Computed values

When Sn3Cu2Ni6Pd in P-3m1, trigonal is calculated with GGA-PBE, the volume is 13.7 Å³/atom. We ran r2SCAN0 on TiHf3O8 in P-4m2, tetragonal (on the lattice of Hf3ZrO8) and found that its theoretical smallest direct gap is 4.852 eV.